Formula	Space group	Case	Theory	Remark	Result
gaseous V(NCO)4	-	name: tetrakis(isocyanato)vanadium	ωB97M-V without VV10//ωB97X-D3(BJ)	not checked against measurements	mean static electronic polarizability 21.9 Å³
gas-phase dissociative electron attachment e⁻ + CrCp(OH) → Cr(OH)⁻ + Cp	-	-	CCSD(T)//ωB97X-D3(BJ)	not checked against measurements	thermochemical threshold energy at 0 K 2.77 eV
Ge(111):H (1 H per top Ge)	-	etch step (*Ge)3Ge(OCH3) + H2O(g) → (*Ge)2Ge(OCH3)(OH) + *GeH (H2O breaking the Ge-Ge back bond), computational cell spanning 1.25 nm² in the surface plane	transition-state theory on r2SCAN+rVV10	this method missed its lab check on barriers	log10 of the rate of crossing the barrier in s⁻¹ (from the gas at 1 Torr, per free site, 25 °C) -25.2; log10 of the rate of crossing the barrier in s⁻¹ (from the gas at 1 Torr, per free site, 250 °C) -13.4; log10 of the rate of crossing the barrier in s⁻¹ (from the gas at 1 Torr, per free site, 600 °C) -6.9; log10 of the rate constant of crossing the barrier in s⁻¹ (from the adsorbed state, 25 °C) -21.1; log10 of the rate constant of crossing the barrier in s⁻¹ (from the adsorbed state, 250 °C) -7.2; log10 of the rate constant of crossing the barrier in s⁻¹ (from the adsorbed state, 600 °C) 0.2
HfSiO₄ glass	-	reaction Si-O + HBr → Si-Br + H-O of one molecule with one Si-O bond, at one 1.6 Å bond picked for a low transition state and for a low product, with the attacked Si bonded to 4 O, and the leaving O to 2 Si at an angle of 130° to the bond, at the transition state	r2SCAN+rVV10	a learned potential made the glass; other bonds change too; the highest of 2 saddles; the attacked bond doesn't fully break; a higher saddle may lie on the way	Bader charge of the attacked Si 3.24 e; Bader charge of the leaving O -1.60 e; Bader charge of the molecule's Br -0.29 e; Bader charge of the transferred H 0.30 e
HfZrO4	Pc	Al on Hf's site next to La on Hf's site, polar orthorhombic phase, Hf and Zr in alternate (001) planes, charge -1, spin 1/2, about C1 symmetry, nucleus: O with 2 Hf at 2.05 to 2.13 Å and 1 Zr at 2.17 Å, 4.86 Å from the atom with the most spin	DFT-HSE06	this charge is never the stable one	net p spin on the atom (in its PAW sphere) 0.016 electrons
α-cristobalite SiO2(101) with 4.9 single silanols per nm²	-	reaction O-InMe2* + tBuOH → O-InMe(OtBu)* + CH4 (co-reactant's ligand exchange; following O-H* + InMe3 → O-InMe2* + CH4; the grafted In is bonded to one O and one OH of the surface), 1.63 nm² cell	r2SCAN+rVV10	-	lower bound on the transition state's imaginary frequency 1097 cm-1
Ga₂O₃ in the amorphous phase	-	O atom (bonded to 3 Ga at 1.80 to 1.99 Å), pristine structure from quench run 5	HSE06 on r2SCAN geometries	such values missed their lab check; a learned potential made the glass	quadrupole coupling C_Q of ¹⁷O 3.47 MHz
β-Si₃N₄(0001) with 6.0 × 10^14 cm⁻² NH₂ and 6.0 × 10^14 cm⁻² NH	-	etch step (*N)2(*NH)Si(NH2) + HF(g) + H2O(g) → (*N)2SiF(NH2)···*NH2 + H2O(g) (HF adding across the Si-N back bond (to *NH), with H2O as the proton's relay), simulation cell with a 1.50 nm² cross-section parallel to the surface	ωB97M-V//r2SCAN+rVV10	r2SCAN+rVV10 missed its lab check on barriers; a better way to the gas may need less; a lower path may exist	overall barrier (largest rise from any state to a later one, desorption included) 2.00 eV